At the rev-vdW-DF2 level, tetragonal Co4Pd (I4/mmm, no. 139) ((100) biaxial strain, ε = +1.5%) shows a density of states within about 0.2 eV of the Fermi energy of 1.133 states/eV per atom, a spin polarization near EF of -71.18 % and a largest atomic spin magnetic moment of 1.722 μB.

At the PBEsol+SOC level, tetragonal Hf2VAl (P4/mmm, no. 123) shows a density of states within about 0.2 eV of the Fermi energy of 1.145 states/eV per atom, a largest atomic spin magnetic moment of 0.730 μB and a largest orbital moment magnitude on any atom of 0.075 μB.